compound & symmetry & functional & remark & ΔH_mix relative to LaCoO3 (R-3c) and YCoO3 (R-3c) [meV/atom] \\
\hline
LaYCo2O6 & R32 & DFT (LDA) & doubtful: the cell and its end members may not have kept one structure & 16.34 \\